- cubic GaAs (gallium arsenide) (F-43m, #216), substitutional Te on the As site at the (111) intrinsic stacking fault, net charge +1 e: r2SCAN (VASP) tellurium Bader net charge at the nearest site to the fault plane -0.5 e, closest tellurium–gallium contact at the position nearest the plane of the fault 2.689 angstrom, distance of the Te atom from its nominal position when occupying the site nearest the fault plane 0.00 angstrom, Bader charge of Te far from the fault -0.5 e, minimum Te–Ga distance far from the fault plane 2.685 angstrom, distance of the Te atom from its ideal site in the bulk-like region far from the fault 0.00 angstrom